Computed values

- SnHf2SiO8 (space group Immm): SevenNet-l3i5 (machine-learned potential) shear modulus (Hill average) 97.98 GPa, Young's modulus (Hill average) 253.4 GPa, Poisson's ratio (Hill average) 0.293, longitudinal speed of sound in a polycrystal 6.627 km/s, transverse speed of sound in a polycrystal 3.584 km/s, elastic Debye temperature 528.2 K
- tetragonal B₂NP (space group No. 115): PET-OMat-S (machine-learned potential) shear modulus (Hill average) 195.3 GPa, Young's modulus (Hill average) 454.6 GPa, elastic constant C11 475.3 GPa, elastic constant C12 63.51 GPa, elastic constant C13 117.1 GPa, elastic constant C33 484.2 GPa
- orthorhombic Mo₃V (space group No. 63): MACE-MPA-0 (machine-learned potential) shear modulus (Hill average) 98.79 GPa, Young's modulus (Hill average) 266.6 GPa, Poisson's ratio (Hill average) 0.349, longitudinal speed of sound in a polycrystal 6.789 km/s, transverse speed of sound in a polycrystal 3.268 km/s, elastic Debye temperature 441.5 K
- hexagonal BaIn₂ (space group No. 194): DFT-HSE06 shear modulus (Hill average) 26.85 GPa, Young's modulus (Hill average) 63.25 GPa, elastic constant C11 72.01 GPa, elastic constant C12 26.06 GPa, elastic constant C13 16.26 GPa, elastic constant C33 44.59 GPa
- Rb3K2AgSb2 (space group R-3m): DFT-PBEsol shear modulus (Hill average) 7.34 GPa, Young's modulus (Hill average) 19.06 GPa, elastic constant C11 30.72 GPa, elastic constant C12 11.75 GPa, elastic constant C13 4.43 GPa, elastic constant C33 39.92 GPa
- TaZn3 (space group P-6m2): MACE-MPA-0 (machine-learned potential) shear modulus (Hill average) 21.09 GPa, Young's modulus (Hill average) 58.92 GPa, elastic constant C11 113.2 GPa, elastic constant C12 99.86 GPa, elastic constant C13 64.18 GPa, elastic constant C33 173.1 GPa
- monoclinic LaGaZn (space group No. 12): MACE-MPA-0 (machine-learned potential) shear modulus (Hill average) 32.64 GPa, Young's modulus (Hill average) 81.40 GPa, Poisson's ratio (Hill average) 0.247, longitudinal speed of sound in a polycrystal 3.825 km/s, transverse speed of sound in a polycrystal 2.217 km/s, elastic Debye temperature 258.2 K
- cubic NbMn₄Cd (space group No. 216): MACE-MPA-0 (machine-learned potential) shear modulus (Hill average) 61.50 GPa, Young's modulus (Hill average) 163.1 GPa, elastic constant C11 232.6 GPa, elastic constant C12 118.0 GPa, elastic constant C44 64.50 GPa, Poisson's ratio (Hill average) 0.326
- monoclinic Al₂H₅F (space group No. 5): PET-OMAD-S (machine-learned potential) shear modulus (Hill average) 42.66 GPa, Young's modulus (Hill average) 87.90 GPa, highest zone-centre vibration of the computed cell 1948 cm⁻¹, energy of mixing from AlH3 and AlF3 in the R-3c structure 27.93 meV/atom, Poisson's ratio (Hill average) 0.030, longitudinal speed of sound in a polycrystal 6.926 km/s
- tetragonal MgNb₂Ru₃ (space group No. 123): DFT-HSE06 shear modulus (Hill average) 112.8 GPa, Young's modulus (Hill average) 281.6 GPa, elastic constant C11 385.8 GPa, elastic constant C12 134.0 GPa, elastic constant C13 87.51 GPa, elastic constant C33 307.4 GPa
- Ga2Te5 (space group I4/m): DFT-PBEsol shear modulus (Hill average) 19.90 GPa, Young's modulus (Hill average) 46.18 GPa, elastic constant C11 49.79 GPa, elastic constant C12 1.88 GPa, elastic constant C13 9.63 GPa, elastic constant C33 65.84 GPa
- tetragonal TaNbMoAl (space group No. 99): MACE-MPA-0 (machine-learned potential) shear modulus (Hill average) 68.31 GPa, Young's modulus (Hill average) 180.8 GPa, elastic constant C11 282.9 GPa, elastic constant C12 146.4 GPa, elastic constant C13 119.1 GPa, elastic constant C33 221.7 GPa
- orthorhombic GeO₂ (space group No. 70): DFT-r2SCAN shear modulus (Hill average) 99.13 GPa, Young's modulus (Hill average) 255.2 GPa, highest zone-centre vibration of the computed cell 831.3 cm⁻¹, Poisson's ratio (Hill average) 0.287, longitudinal speed of sound in a polycrystal 7.718 km/s, transverse speed of sound in a polycrystal 4.216 km/s [measured: GeO2 (amorphous): Poisson's ratio 0.21, transverse speed of sound 2.21 km/s (290 K); GeO2 (amorphous, vitreous): Young's modulus 43.3 GPa (298 K); GeO2 (rutile, P42/mnm): longitudinal speed of sound 8.56 km/s (293 K, Hill average of single-crystal elastic constants, ultrasonic pulse); GeO2 (tetragonal, P42/mnm): shear modulus 150 GPa]
- hexagonal Sr₂Cu₂SiGe (space group No. 187): SevenNet-0 (machine-learned potential) shear modulus (Hill average) 16.68 GPa, Young's modulus (Hill average) 45.09 GPa, elastic constant C11 83.36 GPa, elastic constant C12 52.92 GPa, elastic constant C13 35.31 GPa, elastic constant C33 58.05 GPa
- tetragonal Sr₃CaMg₂ (space group No. 123): PET-OMAD-S (machine-learned potential) shear modulus (Hill average) 9.89 GPa, Young's modulus (Hill average) 24.82 GPa, elastic constant C11 27.13 GPa, elastic constant C12 10.52 GPa, elastic constant C13 14.31 GPa, elastic constant C33 19.90 GPa
- monoclinic BaSrIn₄O₈ (space group No. 6): MACE-MPA-0 (machine-learned potential) shear modulus (Hill average) 39.03 GPa, Young's modulus (Hill average) 102.7 GPa, highest zone-centre vibration of the computed cell 532.6 cm⁻¹, energy of mixing from BaIn2O4 and SrIn2O4 in the P21/m structure 8.572 meV/atom, Poisson's ratio (Hill average) 0.315, longitudinal speed of sound in a polycrystal 4.870 km/s
- hexagonal MgLaCu₂ (space group No. 194): PET-OMAD-S (machine-learned potential) shear modulus (Hill average) 21.32 GPa, Young's modulus (Hill average) 57.53 GPa, elastic constant C11 88.29 GPa, elastic constant C12 48.14 GPa, elastic constant C13 51.04 GPa, elastic constant C33 95.92 GPa
- hexagonal CsScS₂ (space group No. 194): PET-OMAD-S+D3(BJ) (machine-learned potential) shear modulus (Hill average) 34.12 GPa, Young's modulus (Hill average) 85.13 GPa, elastic constant C11 94.38 GPa, elastic constant C12 33.44 GPa, elastic constant C13 31.92 GPa, elastic constant C33 125.5 GPa
- tetragonal CaWO₄ (space group No. 141): DFT-PBEsol shear modulus (Hill average) 26.99 GPa, Young's modulus (Hill average) 72.69 GPa, energy relative to the I41/a structure 53.04 meV/atom, Poisson's ratio (Hill average) 0.346, longitudinal speed of sound in a polycrystal 4.647 km/s [measured: CaWO4 (I41/a): Young's modulus 96 GPa; CaWO4 (tetragonal, I41/a): shear modulus 37.23 GPa (293 K, Hill average of single-crystal elastic constants), Poisson's ratio 0.299 (293 K, Hill average of single-crystal elastic constants), longitudinal speed of sound 4.553 km/s (295 K, Hill average of single-crystal elastic constants)]
- orthorhombic W₅Ag (space group No. 65): EAM (force field) shear modulus (Hill average) 124.2 GPa, Young's modulus (Hill average) 320.6 GPa, Poisson's ratio (Hill average) 0.290, longitudinal speed of sound in a polycrystal 4.930 km/s, transverse speed of sound in a polycrystal 2.681 km/s, elastic Debye temperature 350.1 K
- TiAlSb (space group P4/nmm): PET-OMat-S (machine-learned potential) shear modulus (Hill average) 40.18 GPa, Young's modulus (Hill average) 104.5 GPa, elastic constant C11 117.8 GPa, elastic constant C12 81.51 GPa, elastic constant C13 68.21 GPa, elastic constant C33 117.0 GPa
- rhombohedral MgWCl₆ (space group No. 148): MACE-MPA-0 (machine-learned potential) shear modulus (Hill average) 17.71 GPa, Young's modulus (Hill average) 40.94 GPa, elastic constant C11 36.52 GPa, elastic constant C12 2.73 GPa, elastic constant C13 13.37 GPa, elastic constant C33 55.91 GPa
- RbKO (space group F-43m): DFT-PBEsol shear modulus (Hill average) 10.14 GPa, Young's modulus (Hill average) 27.21 GPa, elastic constant C11 64.07 GPa, elastic constant C12 11.16 GPa, elastic constant C44 4.63 GPa
- Ca2HfOS3 (space group Immm): MACE-MPA-0 (machine-learned potential) shear modulus (Hill average) 39.80 GPa, Young's modulus (Hill average) 102.9 GPa, Poisson's ratio (Hill average) 0.292, longitudinal speed of sound in a polycrystal 5.667 km/s, transverse speed of sound in a polycrystal 3.070 km/s, elastic Debye temperature 370.7 K
- cubic CaSc₃N (space group No. 221): PET-OMat-S (machine-learned potential) shear modulus (Hill average) 18.31 GPa, Young's modulus (Hill average) 50.33 GPa, elastic constant C11 75.55 GPa, elastic constant C12 62.39 GPa, elastic constant C44 35.23 GPa, Poisson's ratio (Hill average) 0.374
- Ba4Sr2ZrO8 (space group I4/mmm): SevenNet-0 (machine-learned potential) shear modulus (Hill average) 37.30 GPa, Young's modulus (Hill average) 96.33 GPa, highest zone-centre vibration of the computed cell 528.3 cm⁻¹, energy of mixing from Sr6ZrO8 and Ba6ZrO8 in the Fm-3m structure 33.93 meV/atom, Poisson's ratio (Hill average) 0.291, longitudinal speed of sound in a polycrystal 4.958 km/s
- monoclinic Sc₂InYN₄ (space group No. 10): PET-OMAD-S (machine-learned potential) shear modulus (Hill average) 114.3 GPa, Young's modulus (Hill average) 283.4 GPa, Poisson's ratio (Hill average) 0.240, longitudinal speed of sound in a polycrystal 7.514 km/s, transverse speed of sound in a polycrystal 4.396 km/s, elastic Debye temperature 629.1 K
- MgYPd2 (space group Fm-3m): PET-OMAD-S (machine-learned potential) shear modulus (Hill average) 24.52 GPa, Young's modulus (Hill average) 67.67 GPa, elastic constant C11 121.2 GPa, elastic constant C12 80.25 GPa, elastic constant C44 27.68 GPa, Poisson's ratio (Hill average) 0.380
- orthorhombic NbTi₃N₄ (space group No. 47): GFN1-xTB (tight binding) shear modulus (Hill average) 115.9 GPa, Young's modulus (Hill average) 300.1 GPa, Poisson's ratio (Hill average) 0.294, longitudinal speed of sound in a polycrystal 7.479 km/s, transverse speed of sound in a polycrystal 4.037 km/s, elastic Debye temperature 656.4 K
- Ge3C (space group P-3m1): PET-OMAD-S (machine-learned potential) shear modulus (Hill average) 51.43 GPa, Young's modulus (Hill average) 130.6 GPa, elastic constant C11 149.5 GPa, elastic constant C12 57.31 GPa, elastic constant C13 57.99 GPa, elastic constant C33 218.1 GPa
- hexagonal CdO (space group No. 194): PET-OMAD-S (machine-learned potential) shear modulus (Hill average) 23.17 GPa, Young's modulus (Hill average) 65.17 GPa, energy relative to the rocksalt structure 30.34 meV/atom, Poisson's ratio (Hill average) 0.406, longitudinal speed of sound in a polycrystal 4.579 km/s, transverse speed of sound in a polycrystal 1.820 km/s
- orthorhombic La₂CuGa (space group No. 25): PET-OMat-S (machine-learned potential) shear modulus (Hill average) 19.35 GPa, Young's modulus (Hill average) 50.36 GPa, Poisson's ratio (Hill average) 0.301, longitudinal speed of sound in a polycrystal 3.151 km/s, transverse speed of sound in a polycrystal 1.681 km/s, elastic Debye temperature 191.4 K